At the r2SCAN level, As5 Ga4 In1 in R3m shows a formation energy of -0.4 eV atom⁻¹.

At the r2SCAN level, Ag1 Au1 Rb2 S2 in P-6m2 shows a formation energy of -0.8 eV atom⁻¹.

At the r²SCAN+SOC level, Al1 As2 Ga2 In1 P2 in Cm shows a formation energy of -0.5 eV atom⁻¹.

According to PBEsol, Ca2 Ir2 Si1 Zn1 in P4mm has a formation energy of -0.6 eV atom⁻¹.

At the r2SCAN level, In1 S1 Te1 Y1 in R3m shows a formation energy of -1.4 eV atom⁻¹.

According to PET-OMat-S (machine-learned potential), Al2 B2 Ga1 In1 Sb6 in Cm has a formation energy of 0.2 eV atom⁻¹.

At the r2SCAN level, Al1 Ga2 Ni2 in P-3m1 shows a formation energy of -0.5 eV atom⁻¹.

At the LDA level, Al6 As3 Ga1 P4 in R3m (remark: doubtful: it includes the strain energy of another functional's geometry) shows a formation energy of -0.5 eV atom⁻¹.

At the PBEsol level, Al2 Ga1 N2 P1 in Cm shows a formation energy of -0.8 eV atom⁻¹.

According to PBEsol, Ag2 Al2 S2 Se1 Te1 in P1 has a formation energy of -0.6 eV atom⁻¹.

According to PBEsol+D3(BJ), Hg2 Pb1 S4 Zn1 in R3m has a formation energy of -0.4 eV atom⁻¹.

According to PET-OMAD-S (machine-learned potential), Cd1 Ga4 Sb4 Se1 in R3m has a formation energy of -0.2 eV atom⁻¹.

According to HSE06, Se1 Te3 Zn4 in R3m has a formation energy of -0.7 eV atom⁻¹.

According to r²SCAN+SOC, Pd4 Pt4 Zr1 in Cm has a formation energy of -0.5 eV atom⁻¹.

At the MS1 level, Cd2 Hg2 Se3 Te1 in P-4m2 shows a formation energy of -0.4 eV atom⁻¹.

At the rVV10 level, Al1 N2 Sc1 in C2/m (remark: doubtful: it includes the strain energy of another functional's geometry) shows a formation energy of -1.5 eV atom⁻¹.

At the rev-vdW-DF2 level, Ag1 Au4 Ba2 Bi3 in P-4m2 shows a formation energy of -0.4 eV atom⁻¹.

At the r2SCAN level, CsKZn2P2 in P-3m1 shows a formation energy of -0.6 eV atom⁻¹.

According to PBEsol, Cu3In2 in P-3m1 has a formation energy of 0.0 eV atom⁻¹.

According to PBEsol, Mo3AsP2 in P-6m2 has a formation energy of -0.6 eV atom⁻¹.

At the r2SCAN level, Al7 As3 P4 in R3 shows a formation energy of -0.7 eV atom⁻¹.

At the LDA level, Cd3 Mg1 Se1 Te3 in Amm2 shows a formation energy of -0.5 eV atom⁻¹.

At the PBEsol level, WCu4 in I4/m shows a formation energy of 0.4 eV atom⁻¹.

According to HSE06, Be1 Hg2 Se2 Te1 in Imm2 has a formation energy of -0.4 eV atom⁻¹.

At the PET-OMAD-S (machine-learned potential) level, Ca1 S2 Sn1 in P4/nmm shows a formation energy of -1.3 eV atom⁻¹.

At the optB86b-vdW level, La2Au2Zn4InGa in C222 (remark: doubtful: it includes the strain energy of another functional's geometry) shows a formation energy of -0.5 eV atom⁻¹.

According to mBEEF, Au5 Sn1 in C2 has a formation energy of -0.1 eV atom⁻¹. When Au5 Sn1 (ζ′, hcp, R32) is measured, the formation enthalpy is -34.8 kJ/mol.

According to PBEsol+D3(BJ), Cd4 Mg1 S5 in I-4 (remark: doubtful: it includes the strain energy of another functional's geometry) has a formation energy of -0.8 eV atom⁻¹.

At the LDA level, scandium orthoniobate in C2/m (remark: doubtful: it includes the strain energy of another functional's geometry) shows a formation energy of -3.5 eV atom⁻¹.

According to HSE06, Co1 Cu1 Ru1 W1 in Pmmm (remark: doubtful: the cells may be in different spin or electronic states, so their differences needn't come from the stated change) has a formation energy of 0.4 eV atom⁻¹.

At the HSE06 level, Al1 B1 Ga1 In1 Sb4 in Pm shows a formation energy of 0.0 eV atom⁻¹.

According to MACE-MPA-0 (machine-learned potential), Ba3La4O9 in R-3 has a formation energy of -3.2 eV atom⁻¹.